{"formula": "a regular Ga atom (as a self-trapping site) near the interface of amorphous SiO2 on amorphous InGaZnO4 (model 2)", "case": "4.2 Å into the amorphous InGaZnO4 from interface 1, at a site bonded to 4 O", "xc": "TASK", "remark": "one site in one model; shallow levels aren't counted", "q for E_VBM ≤ EF ≤ E_CBM in a-InGaZnO4 [e]": 0.00}